DFT results

r²SCAN predicts that a neutral Pt monovacancy (VPt) (site 1 of 5) in FePt12In3 (P4/mmm) (32-atom simulation cell, with respect to the elemental phases) has a formation energy of 1.63 eV. SOGGA gives a substitutional Fe impurity at the Co site (FeCo) (next to 4 Al and 4 Co) in Co3Al (Fm-3m) (1 out of 24) (remark: doubtful: it includes the strain energy of another functional's geometry) a substitution energy of 0.11 eV.